Task: estimate the OFR2 result for a neutral Ag interstitial in SrAgCuGe2 (I-4m2) (25-atom cell).
Answer: density of states within about 0.4 eV of the Fermi energy 0.310 states/eV per atom

Task: estimate the r²SCAN result for the (110) surface of Sr3Mg2 (P4/mmm) (11.8 Å film).
Answer: density of states within about 0.2 eV of the Fermi energy 1.066 states/eV per atom